Computed values

## Li2TiMoO6 (lithium titanium molybdenum oxide) (space group R3), with the lattice vectors of Li2HfMoO6
SCAN results
calculated minimum direct band gap: 3.078 eV

## K2MgGeO4 (space group F-43m)
HSE06@PBE results
calculated minimum direct band gap: 4.052 eV